tetragonal TaCo₂B₂ [I4/mmm] by PBEsol -> formation energy -0.63 eV per atom
In3PAsSb [Cm] by r2SCAN (remark: doubtful: the gap is so narrow that the bands may be crossed or inverted) -> calculated band gap 0.11 eV